Computed values

With r2SCAN meta-GGA, we obtain for YSc2InN4 (space group P2/m) (-1% uniaxial strain along [001]) a computed bandgap of 1.21 eV.
Calculations on Pb1 S2 Zn1 (space group P6<sub>3</sub>mc) (fixed PbZnSe<sub>2</sub> cell) with HSE06@PBE yield a computed bandgap of 1.84 eV.